Within r2SCAN, N substituting for S in MnNi$_{3}$S$_{4}$ (space group P$\bar{4}$3m) (1 in 16) is found to have a substitution energy of 1.76 eV.
Within PBEsol, Cu substituting for Ni in NiGe (space group P4/nmm) (1 in 16) is found to have a substitution energy of 1.04 eV.